| crystal | space group | method | magnetocrystalline anisotropy constant [MJ/m³] | magnetocrystalline anisotropy energy [meV per magnetic atom] |
|---|---|---|---|---|
| MnB4 | Pnnm | r²SCAN with spin–orbit coupling | 0.020 | 0.0045 |
| Al1 O3 V1 | Pnma | r²SCAN with spin–orbit coupling | 0.021 | 0.0058 |